Simulation summary

| crystal | case | functional | remark | result |
|---|---|---|---|---|
| slab model of the orthorhombic Pca21 Hf0.5Zr0.5O2 (110) surface (free-standing, 8 cation layers) | c-axis polarization, plane-by-plane Hf/Zr alternation, top and bottom each with 2 × (2 F in place of one O) per 37 Å² cell | r2SCAN+rVV10 | not checked against measurements; the k-mesh can miss a band edge | VBM depth below the mean vacuum level of the two faces 9.69 eV; EA (average of both surfaces) 4.97 eV; computed VBM–CBM gap (counting any surface states) 4.72 eV |
| slab model of the orthorhombic Pca21 HfO2 (101) surface (free-standing, 8 cation layers) | polar axis [001], clean surfaces, cell relaxed in plane, unrelaxed areas, surfaces named by the polarization before relaxation | one-shot HSE06 on r2SCAN+rVV10 orbitals and geometries | not checked against measurements; the film left that phase as it relaxed, and what it became depends on the search; the k-mesh can miss a band edge | ionization energy I at the face with positive polarization charge 7.90 eV; IP on the negative side of the polarization 7.90 eV; electron affinity of the positive polar surface 2.04 eV; P− surface electron affinity 2.05 eV; computed VBM–CBM gap (counting any surface states) 5.86 eV |
| slab model of the orthorhombic Pca21 ZrO2 (010) surface (free-standing, 4 cation layers) | polar c axis, optimized in-plane lattice constants, as-cut surface areas used, unpassivated | r2SCAN+rVV10 | not checked against measurements; the k-mesh can miss a band edge | VBM depth below the mean vacuum level of the two faces 7.49 eV; EA (average of both surfaces) 3.43 eV; computed VBM–CBM gap (counting any surface states) 4.05 eV |
| free-standing (01-12)-cut membrane of corundum-structured Al2O3 (R-3c) comprising 8 cationic layers | planes indexed in a 4.8 × 4.8 × 13.0 Å lattice, strained by +2% along both in-plane axes, bare surfaces | one-shot HSE06 on r2SCAN+rVV10 orbitals and geometries | this method missed its lab check; the k-mesh can miss a band edge | mean bulk-based ionization potential (IP) of the top and bottom surfaces 8.03 eV |
| slab model of the orthorhombic Pca21 Hf0.5Zr0.5O2 (100) surface (free-standing, 6 cation layers) | polar axis c, Hf and Zr in alternate planes, 1×2 cell, bare, doped with 2 Gd for Hf and 1 O vacancy per 51 Å² cell, dopants in the middle layers | r2SCAN+rVV10 | not checked against measurements; the doped film is only metastable; the k-mesh can miss a band edge; 4f levels left out | ionisation energy (face with the higher vacuum level before doping) 7.41 eV; ionisation energy (face with the lower vacuum level before doping) 7.65 eV; electron affinity (face with the higher vacuum level before doping) 3.39 eV; electron affinity (face with the lower vacuum level before doping) 3.63 eV; computed VBM–CBM gap (counting any surface states) 4.02 eV |
| unsupported (11-20) nanosheet of 10 cation layers taken from the wurtzite polymorph of GaN (P6_3mc) | adsorbate density 1 NH3/29 Å² on each face | one-shot HSE06 on r2SCAN+rVV10 orbitals and geometries | this method missed its lab check; sensitive to the arrangement of H; the k-mesh can miss a band edge | mean bulk-based ionization potential (IP) of the top and bottom surfaces 5.98 eV |
| isolated slab of 3 cation layers cleaved from bulk rutile SnO2 (P42/mnm) along the (100) plane | clean surface | HSE06 on r2SCAN+rVV10 geometries | not checked against measurements; the k-mesh can miss a band edge | VBM depth below the mean vacuum level of the two faces 8.99 eV; EA (average of both surfaces) 5.92 eV; computed VBM–CBM gap (counting any surface states) 3.07 eV |
| free-standing (0001) film of 6 cation layers cut from hexagonal (P-3m1) La2O3 | hkl relative to a 3.9 Å × 3.9 Å × 6.1 Å cell, unpassivated | one-shot HSE06 on r2SCAN+rVV10 orbitals and geometries | not checked against measurements; the k-mesh can miss a band edge | VBM depth below the mean vacuum level of the two faces 6.43 eV; EA (average of both surfaces) 0.97 eV; computed VBM–CBM gap (counting any surface states) 5.46 eV |